Calculated properties

HSE06 predicts that S on C's site next to a vacancy of Si in 4H-SiC in P63mc (4H polytype, charge +1, spin 3/2, on the hexagonal site of Si and the quasi-cubic site of C, about Cs symmetry, nucleus: C with 4 Si at 1.88 to 1.90 Å, 2.91 Å from the atom with the most spin, mean of 2 alike) (remark: a state with opposed spins is lower; the ground state is unsure) has an isotropic ¹³C hyperfine coupling constant of 6.29 MHz, a dipolar part of the ¹³C hyperfine interaction, (A∥ − A$_{iso}$)/2 of 1.46 MHz, a Voronoi spin population of the atom of 0.039 electrons, an integrated s spin density inside the atomic PAW sphere of 0.003 electrons and a PAW-sphere p spin population of the atom of 0.021 electrons.
binary-encounter-Bethe (BEB) theory on G0W0 levels//ωB97X-D3(BJ) gives gaseous BMe2(hfac) (name: (hexafluoroacetylacetonato)dimethylborane) (remark: not checked against measurements) a total electron-impact ionization cross section at 100 eV of 25.4 Å², a total electron-impact ionization cross section at 200 eV of 22.1 Å², a total electron-impact ionization cross section at 500 eV of 14.0 Å² and a total electron-impact ionization cross section at 1000 eV of 8.74 Å².
rev-vdW-DF2 gives the band of the O-H stretch of hydrogen-bonded OH bonded to Si (the highest in wavenumber of 4 such; one mode per cell) at the reacting site before the step Si-O-H* + HfCl4 → Si-O-HfCl3* + HCl (earlier: SiCl4 binds at O-H and loses Cl as HCl, then H2O replaces the grafted group's Cl with OH, releasing HCl (three times)) on (101) surface of α-cristobalite SiO$_{2}$ with 4.9 Q³ silanols/nm² (1.6 nm² per periodic cell) an average bond length for the stretching mode of 0.982 angstrom.
RPBE//r2SCAN+rVV10 predicts that the reaction WCl5 → WCl4* + Cl* (dissociative adsorption) on uncovered Re(0001) surface (in-plane supercell area 1.05 nm²) (remark: r2SCAN+rVV10 missed its lab check on barriers; a barrierless path may exist; a lower path may exist) has an E$_{a}$ from the adsorbed state of 0.05 eV, an apparent barrier referenced to separated reactants of -2.30 eV and an activation energy for the back reaction of 0.01 eV.
HSE06 gives La-site vanadium in hexagonal La$_{2}$O$_{3}$ (net magnetization 2 μB (q = 0), 3 μB (q = -1)) (remark: one vibration describes it poorly; such values missed their lab check) a HR factor, q = 0, starting at the q = -1 geometry of 41, an effective phonon energy at charge 0, 0/-1 configuration coordinate of 51 meV and an effective phonon energy at charge -1, 0/-1 configuration coordinate of 19 meV.
harmonic transition-state theory on rev-vdW-DF2 predicts that the reaction CH3C(O)2CHC(C)O* → CH3C(O)O* + CHC(C)O* on Ir(100) (remark: this method missed its lab check on barriers) has a log₁₀ of the forward rate constant k$_{f}$ (s⁻¹) at 200 °C of 5.2, a log₁₀ of the forward rate constant k$_{f}$ (s⁻¹) at 300 °C of 6.8, a log₁₀ of the forward rate constant k$_{f}$ (s⁻¹) at 400 °C of 7.8 and a log10 of the reverse rate constant in s⁻¹ at 300 °C, per site at unit coverages of -1.2.
PBE0-D3(BJ)//ωB97X-D3(BJ) gives the gas-phase dissociative electron attachment e⁻ + CoH(cod) → Co(cod)⁻ + H (cod: 1,5-cyclooctadiene) (remark: not checked against measurements; a ground state's spin is unsure) a minimum energy thermochemically required for the reaction at 0 K of 2.46 eV.
HSE06 gives interstitial silicon near the interface of SiO$_{2}$ on Si$_{3}$N$_{4}$ (d = 2.4 Å from interface 1 (a-Si$_{3}$N$_{4}$ side), N_2O_1Si_1 neighbour shell at q = +2, N_2Si_1 at q = -2) (remark: one site in one model; includes a wider rearrangement of the stack; the defect moves or rebonds away from this site; its depth differs with its charge; this method missed its lab check; includes rebonding) a configuration coordinate displacement ΔQ for the 0/-2 transition of 18.5 amu^½ Å.
RPBE ΔSCF on r2SCAN+rVV10 geometries predicts that a C atom (bonded to 3 H and Zn; one of 2 alike) of intact adsorbed ZnMe2 on (2×2)-O_hcp/Ru(0001) at θ_O = 0.25 (at a coverage of 0.99/nm²) (remark: not checked against measurements; at best metastable, as a reacted form is lower) has a ΔBE(C 1s) + Φ(adsorbate-free surface), relative to C coordinated to 3 H and one Zn in gaseous ZnMe2 of -1.67 eV.
LAK with a full core hole on r2SCAN geometries gives an O atom (of a hydroxyl; neighbours Ga at 1.97 Å (which has 4 O), Ga at 1.97 Å (5 O); H at 0.983 Å; 0.98 Å from the defect) at interstitial H (charge +1; as a hydroxyl; nearest metals Ga at 2.4 Å, Ga at 2.4 Å, Ga at 2.7 Å, In at 3.1 Å and Ga at 3.1 Å) in amorphous multicomponent oxide with In, Ga and Zn cations in a mole ratio of 1:4:1 (broadening = 1 eV, energy calibrated to expt. ZnO peak) (remark: not checked against measurements; a learned potential made the glass) an O K-edge XAS peak cross-section (1st of 2 peaks) of 1.79 Mb and an O K-edge XAS intensity at the top of peak 2 of 2 (as a cross section) of 0.49 Mb.
HISS gives the C$_{\mathrm{Al}}$ defect in sapphire (Al$_{2}$O$_{3}$) (net magnetization 2 μB (q = +3), 1 μB (q = +2)) (remark: this method missed its lab check) a (3+/2+) CTL above the VBM of 0.76 eV and a (3+/2+) CTL below the CBM of 8.69 eV.
HSE06 predicts that F on O's site next to Sc on Hf's site in monoclinic HfO2 in P21/c (charge -1, spin 1/2, on the O site with 3 Hf at a mean 2.08 Å, about C1 symmetry, nucleus: Hf with 7 O at 2.04 to 2.26 Å, 5.67 Å from the atom with the most spin) (remark: hardly checked against measurements for such a metal; the orbital term is left out, and may be large; the isotropic part lacks core polarization) has a smallest-magnitude principal value of the ¹⁷⁷Hf hyperfine tensor of 17.0 MHz, a ¹⁷⁷Hf principal hyperfine coupling constant (middle by magnitude) of 18.0 MHz and a ¹⁷⁷Hf HFC principal value A$_{ii}$ (greatest in magnitude) of 18.5 MHz.
HSE06 gives a near-interface In vacancy at Al$_{2}$O$_{3}$ on In-terminated InP(001) (distance into InP from interface 1 of 1.2 Å, interface 1 being the upper (001) face of InP with cation termination, against Al$_{2}$O$_{3}$, neighbours 2 O + 2 P) (remark: one site in one model; the defect moves or rebonds away from this site; this method missed its lab check) a Fermi-contact term A$_{iso}$ for In-115, atom of highest spin density, q = 0 of 4760.0 MHz.
r2SCAN gives an extra Pd atom in amorphous Pd80Si20 (relaxed from the largest voids, mean over sites) (remark: a learned potential made the glass) a net atomic charge of Pd from Bader analysis, saddle point of the easiest hop of -0.38 e, a QTAIM atomic volume of Pd at the saddle point of the hop with the smallest migration barrier of 16.1 Å³, a Pd magmom at the transition state of the easiest hop of 0 μ_B and a nearest-neighbor distance of Pd at the saddle point of the lowest-barrier hop of 2.30 angstrom.
r2SCAN predicts that an In atom (with a share of the trapped electrons; neighbours O at 2.14, 2.19, 2.20 and 2.29 Å; nearest metal Ga at 2.58 Å; 1.57 Å from the defect) at an O vacancy (charge 0; the missing O was bonded to 1 In, 2 Ga and 1 Zn; nearest metals In at 1.6 Å, Ga at 1.6 Å, Ga at 2.7 Å, Zn at 3.1 Å and Ga at 3.2 Å) in amorphous multicomponent oxide with In, Ga and Zn cations in a mole ratio of 3:2:1 (remark: a learned potential made the glass; the structure isn't a minimum in HSE06) has a s-electron gain inside the atomic sphere vs. the same atom with no defect of 0.14.
r2SCAN+rVV10 predicts that antipolar orthorhombic (Pbca) HfO2 with Ca on 3.12% of the cation sites and W on 3.12% of the cation sites (stress-free, one quasi-random Hf30CaWO64 cell) (remark: not checked against measurements) has a minimum pseudocubic lattice parameter of 4.995 angstrom, an intermediate edge length of the pseudocubic cell of 5.053 angstrom and a longest pseudocubic axis of 5.220 angstrom.